Simulation summary

Task: estimate the DD-PBE0 on HSE06 geometries result for Sc(Al)-V(Al) in aluminum nitride (q = -1, S = 1, approx. Cs point group).
Answer: net spin magnetization summed over all Al sites 0.01 electrons, net spin magnetization summed over all N sites 1.98 electrons and net spin magnetization summed over all Sc sites 0.00 electrons

Task: estimate the DD-PBE0 on HSE06 geometries result for Si on Al's site next to Zr on Al's site in alpha-Al2O3 (R-3c) (charge +1, spin 1/2, about C1 symmetry) (remark: this charge is never the stable one).
Answer: net spin magnetization summed over all Al sites 0.04 electrons, net spin magnetization summed over all O sites 0.26 electrons, net spin magnetization summed over all Si sites 0.01 electrons and net spin magnetization summed over all Zr sites 0.69 electrons